Simulation summary

Within BEEF-vdW, Al8P3Sb5 (P3m1, #156) is found to have a mean atomic volume of 26.6 Å^3/atom. Within PBEsol, In2Ga2S3Te (Pm) is found to have a mean atomic volume of 23.4 Å^3/atom. the Cu-Al compound CuAl6 (C2/m, #12) (external pressure of 10 GPa) was studied in SCAN+rVV10, where its mean atomic volume equals 13.9 Å^3/atom. the Y-Co-Sn compound Y4Co2Sn5 (C2/m, #12) was studied in PBEsol, where its mean atomic volume equals 22.5 Å^3/atom.